DFT results

crystal  symmetry  experiment  functional  remark  result
AlScO₃  R-3, no. 148  -  hybrid DFT (HSE06)  -  lattice thermal conductivity along a at 300 K by the Boltzmann equation in HSE06 15.28 W/(m K); lattice thermal conductivity along b at 300 K by the Boltzmann equation in HSE06 15.28 W/(m K); lattice thermal conductivity along c at 300 K by the Boltzmann equation in HSE06 15.55 W/(m K); free path beyond which half of the heat is carried at 300 K by the Boltzmann equation in HSE06 45.0 nm; mean lattice thermal conductivity with one isotope of each element at 300 K by the Boltzmann equation in HSE06 15.38 W/(m K); share of the heat-carrying phonons' scattering that is by four-phonon collisions at 300 K by the Boltzmann equation in HSE06 3.0 %
Cr₂FeS₄  C2/m, no. 12  Cr2FeS4 (spinel, Fd-3m): thermal conductivity 2.8 W/(m K) (polycrystal, 298 K, hot-pressed, >90% dense, comparison method), thermal conductivity 2.8 W/(m K) (polycrystal, 298 K, hot-pressed, over 90% dense, comparison method)  hybrid DFT (HSE06)  without scattering by spins  lattice thermal conductivity along a at 300 K by the Boltzmann equation in HSE06 4.15 W/(m K); lattice thermal conductivity along b at 300 K by the Boltzmann equation in HSE06 9.27 W/(m K); lattice thermal conductivity along c at 300 K by the Boltzmann equation in HSE06 6.30 W/(m K); mean lattice thermal conductivity with one isotope of each element at 300 K by the Boltzmann equation in HSE06 6.53 W/(m K); lattice thermal conductivity in its best direction at 300 K by the Boltzmann equation in HSE06 9.27 W/(m K)
ZnIn4P4S  R3m  -  hybrid DFT (HSE06)  -  lattice thermal conductivity along a at 300 K by the Boltzmann equation in HSE06 10.65 W/(m K); lattice thermal conductivity along b at 300 K by the Boltzmann equation in HSE06 10.65 W/(m K); lattice thermal conductivity along c at 300 K by the Boltzmann equation in HSE06 11.22 W/(m K); free path beyond which half of the heat is carried at 300 K by the Boltzmann equation in HSE06 175.4 nm; mean lattice thermal conductivity with one isotope of each element at 300 K by the Boltzmann equation in HSE06 10.93 W/(m K); share of the heat-carrying phonons' scattering that is by four-phonon collisions at 300 K by the Boltzmann equation in HSE06 14.8 %
inverse spinel SnZn₂O₄  Imma, no. 74  -  hybrid DFT (HSE06)  -  lattice thermal conductivity along a at 300 K by the Boltzmann equation in HSE06 11.02 W/(m K); lattice thermal conductivity along b at 300 K by the Boltzmann equation in HSE06 14.26 W/(m K); lattice thermal conductivity along c at 300 K by the Boltzmann equation in HSE06 10.83 W/(m K); free path beyond which half of the heat is carried at 300 K by the Boltzmann equation in HSE06 131.0 nm; mean lattice thermal conductivity with one isotope of each element at 300 K by the Boltzmann equation in HSE06 12.24 W/(m K); share of the heat-carrying phonons' scattering that is by four-phonon collisions at 300 K by the Boltzmann equation in HSE06 7.0 %
MgZn3O4  R3m  -  hybrid DFT (HSE06)  -  lattice thermal conductivity along a at 300 K by the Boltzmann equation in HSE06 40.88 W/(m K); lattice thermal conductivity along b at 300 K by the Boltzmann equation in HSE06 40.88 W/(m K); lattice thermal conductivity along c at 300 K by the Boltzmann equation in HSE06 29.21 W/(m K); free path beyond which half of the heat is carried at 300 K by the Boltzmann equation in HSE06 93.5 nm; mean lattice thermal conductivity with one isotope of each element at 300 K by the Boltzmann equation in HSE06 40.08 W/(m K); share of the heat-carrying phonons' scattering that is by four-phonon collisions at 300 K by the Boltzmann equation in HSE06 8.0 %
In₂CuPSe₂  I-4m2, no. 119  -  hybrid DFT (HSE06)  -  lattice thermal conductivity along a at 300 K by the Boltzmann equation in HSE06 8.82 W/(m K); lattice thermal conductivity along b at 300 K by the Boltzmann equation in HSE06 8.82 W/(m K); lattice thermal conductivity along c at 300 K by the Boltzmann equation in HSE06 6.13 W/(m K); free path beyond which half of the heat is carried at 300 K by the Boltzmann equation in HSE06 281.7 nm; mean lattice thermal conductivity with one isotope of each element at 300 K by the Boltzmann equation in HSE06 7.96 W/(m K); share of the heat-carrying phonons' scattering that is by four-phonon collisions at 300 K by the Boltzmann equation in HSE06 18.2 %
Mn₄CaO₈  P-1, no. 2  -  hybrid DFT (HSE06)  without scattering by spins  lattice thermal conductivity along a at 300 K by the Boltzmann equation in HSE06 12.09 W/(m K); lattice thermal conductivity along b at 300 K by the Boltzmann equation in HSE06 4.85 W/(m K); lattice thermal conductivity along c at 300 K by the Boltzmann equation in HSE06 11.30 W/(m K); mean lattice thermal conductivity with one isotope of each element at 300 K by the Boltzmann equation in HSE06 8.93 W/(m K); lattice thermal conductivity in its best direction at 300 K by the Boltzmann equation in HSE06 12.44 W/(m K)
ordered CdSe₀.₂₅S₀.₇₅  Pmn2₁, no. 31  -  hybrid DFT (HSE06)  -  lattice thermal conductivity along a at 300 K by the Boltzmann equation in HSE06 9.96 W/(m K); lattice thermal conductivity along b at 300 K by the Boltzmann equation in HSE06 10.36 W/(m K); lattice thermal conductivity along c at 300 K by the Boltzmann equation in HSE06 11.43 W/(m K); free path beyond which half of the heat is carried at 300 K by the Boltzmann equation in HSE06 325.0 nm; mean lattice thermal conductivity with one isotope of each element at 300 K by the Boltzmann equation in HSE06 10.82 W/(m K); share of the heat-carrying phonons' scattering that is by four-phonon collisions at 300 K by the Boltzmann equation in HSE06 26.7 %
AuAsO₄  C2/c, no. 15  -  hybrid DFT (HSE06)  -  lattice thermal conductivity along a at 300 K by the Boltzmann equation in HSE06 13.32 W/(m K); lattice thermal conductivity along b at 300 K by the Boltzmann equation in HSE06 5.18 W/(m K); lattice thermal conductivity along c at 300 K by the Boltzmann equation in HSE06 11.50 W/(m K); free path beyond which half of the heat is carried at 300 K by the Boltzmann equation in HSE06 49.7 nm; mean lattice thermal conductivity with one isotope of each element at 300 K by the Boltzmann equation in HSE06 9.90 W/(m K); share of the heat-carrying phonons' scattering that is by four-phonon collisions at 300 K by the Boltzmann equation in HSE06 30.4 %
Sn₂SrO₅  Pbam, no. 55  -  hybrid DFT (HSE06)  -  lattice thermal conductivity along a at 300 K by the Boltzmann equation in HSE06 3.57 W/(m K); lattice thermal conductivity along b at 300 K by the Boltzmann equation in HSE06 5.91 W/(m K); lattice thermal conductivity along c at 300 K by the Boltzmann equation in HSE06 6.66 W/(m K); free path beyond which half of the heat is carried at 300 K by the Boltzmann equation in HSE06 48.1 nm; mean lattice thermal conductivity with one isotope of each element at 300 K by the Boltzmann equation in HSE06 5.45 W/(m K); share of the heat-carrying phonons' scattering that is by four-phonon collisions at 300 K by the Boltzmann equation in HSE06 5.6 %
SiPN₃  P2₁, no. 4  -  hybrid DFT (HSE06)  -  lattice thermal conductivity along a at 300 K by the Boltzmann equation in HSE06 107.65 W/(m K); lattice thermal conductivity along b at 300 K by the Boltzmann equation in HSE06 119.00 W/(m K); lattice thermal conductivity along c at 300 K by the Boltzmann equation in HSE06 112.20 W/(m K); free path beyond which half of the heat is carried at 300 K by the Boltzmann equation in HSE06 291.3 nm; mean lattice thermal conductivity with one isotope of each element at 300 K by the Boltzmann equation in HSE06 112.89 W/(m K); share of the heat-carrying phonons' scattering that is by four-phonon collisions at 300 K by the Boltzmann equation in HSE06 4.0 %
NaCa4B3N6  Im-3m  -  hybrid DFT (HSE06)  -  lattice thermal conductivity along a at 300 K by the Boltzmann equation in HSE06 2.53 W/(m K); lattice thermal conductivity along b at 300 K by the Boltzmann equation in HSE06 2.53 W/(m K); lattice thermal conductivity along c at 300 K by the Boltzmann equation in HSE06 2.53 W/(m K); free path beyond which half of the heat is carried at 300 K by the Boltzmann equation in HSE06 5.4 nm; mean lattice thermal conductivity with one isotope of each element at 300 K by the Boltzmann equation in HSE06 2.53 W/(m K); share of the heat-carrying phonons' scattering that is by four-phonon collisions at 300 K by the Boltzmann equation in HSE06 25.4 %
Ta₄Ba₃O₁₂  Im-3m, no. 229  -  hybrid DFT (HSE06)  without scattering by electrons; metallic, and in good metals electrons carry most of the heat; the lattice part leaves out scattering by electrons, so may be too high  lattice thermal conductivity along a at 300 K by the Boltzmann equation in HSE06 11.91 W/(m K); lattice thermal conductivity along b at 300 K by the Boltzmann equation in HSE06 11.91 W/(m K); lattice thermal conductivity along c at 300 K by the Boltzmann equation in HSE06 11.91 W/(m K); mean lattice thermal conductivity with one isotope of each element at 300 K by the Boltzmann equation in HSE06 11.96 W/(m K); lattice thermal conductivity in its best direction at 300 K by the Boltzmann equation in HSE06 11.91 W/(m K)
MgO  Fm-3m, no. 225  thermal conductivity 34.3 W/(m K) (298 K), thermal conductivity 37 W/(m K) (ceramic, 300 K)  hybrid DFT (HSE06)  -  lattice thermal conductivity along a at 300 K by the Boltzmann equation in HSE06 54.28 W/(m K); lattice thermal conductivity along b at 300 K by the Boltzmann equation in HSE06 54.28 W/(m K); lattice thermal conductivity along c at 300 K by the Boltzmann equation in HSE06 54.28 W/(m K); free path beyond which half of the heat is carried at 300 K by the Boltzmann equation in HSE06 43.2 nm; mean lattice thermal conductivity with one isotope of each element at 300 K by the Boltzmann equation in HSE06 60.97 W/(m K); share of the heat-carrying phonons' scattering that is by four-phonon collisions at 300 K by the Boltzmann equation in HSE06 10.5 %
HgCaO₂  R-3m, no. 166  -  hybrid DFT (HSE06)  -  lattice thermal conductivity along a at 300 K by the Boltzmann equation in HSE06 11.64 W/(m K); lattice thermal conductivity along b at 300 K by the Boltzmann equation in HSE06 11.64 W/(m K); lattice thermal conductivity along c at 300 K by the Boltzmann equation in HSE06 18.42 W/(m K); free path beyond which half of the heat is carried at 300 K by the Boltzmann equation in HSE06 49.7 nm; mean lattice thermal conductivity with one isotope of each element at 300 K by the Boltzmann equation in HSE06 14.08 W/(m K); share of the heat-carrying phonons' scattering that is by four-phonon collisions at 300 K by the Boltzmann equation in HSE06 6.0 %
MoY₂O₆  C2/c, no. 15  -  hybrid DFT (HSE06)  -  lattice thermal conductivity along a at 300 K by the Boltzmann equation in HSE06 2.56 W/(m K); lattice thermal conductivity along b at 300 K by the Boltzmann equation in HSE06 2.34 W/(m K); lattice thermal conductivity along c at 300 K by the Boltzmann equation in HSE06 3.11 W/(m K); free path beyond which half of the heat is carried at 300 K by the Boltzmann equation in HSE06 16.3 nm; mean lattice thermal conductivity with one isotope of each element at 300 K by the Boltzmann equation in HSE06 2.71 W/(m K); share of the heat-carrying phonons' scattering that is by four-phonon collisions at 300 K by the Boltzmann equation in HSE06 5.9 %